Computed values

Formula, Symmetry, Case, Functional, Result
niobium, Im-3m, "gallium replacing niobium at the pure edge (1/2)⟨111⟩ dislocation, dislocation with b = 1/2⟨111⟩ lying along ⟨112⟩ in the (110) slip plane, defect–image distance 8.0 Å along the line", DFT (PBEsol), shortest bond length of Ga at the dislocation core 2.59 Å; Loewdin partial charge of the gallium atom at the dislocation core -0.78 e; separation between the most favourable binding site and the centre of the dislocation core 0.8 Å; excess Voronoi volume of its most stable site in the clean dislocation core -3.1 %
silicon carbide, F-43m, "Si-site Ga at a perfect (undissociated) screw dislocation, Burgers vector 1/2⟨110⟩, line along ⟨110⟩, core structure: glide set, reconstructed with a double period, one defect per 12.3 Å of line", r2SCAN meta-GGA, "nearest-neighbor distance of Ga at the dislocation core, charge state -1 2.00 Å; q_Löwdin(Ga) at the dislocation core, defect charge q = -1 0.52 e; distance of the lowest-energy site from the dislocation core centre, charge state -1 2.1 Å; Voronoi excess volume, before segregation, of its most favourable core site at charge -1 9.0 %"